Computed values

With r²SCAN+rVV10, we obtain for a (001)-oriented MgCdSn2As4 surface in I-4, tetragonal (terminated by a half layer of As over CdSn and, on the other side, terminated by a half layer of As over MgSn) a mean surface energy of 0.80 J/m² and a mean tensile surface stress averaged over directions of 1.0 N/m.

With DFT-r2SCAN, we obtain for a (0001)-oriented PtPb surface in P63/mmc, hexagonal (terminated by Pb over Pt and, on the other side, terminated by Pt over Pb) a mean surface energy of 1.26 J/m² and a mean tensile surface stress averaged over directions of 0.7 N/m.

With DFT-r2SCAN, we obtain for a (001)-oriented Sc5Ag4In surface in P4/mmm, tetragonal (terminated by Sc over Ag, Sc, Ag, Sc and Ag and, on the other side, terminated by In over Sc) a mean surface energy of 1.42 J/m² and a mean tensile surface stress averaged over directions of 0.9 N/m.

With DFT-r2SCAN, we obtain for a (111)-oriented CuAl2O4 spinel surface (terminated by a half layer of O over Cu and, on the other side, terminated by a half layer of O over 3 Al) a mean surface energy of 2.11 J/m² and a mean tensile surface stress averaged over directions of 2.2 N/m.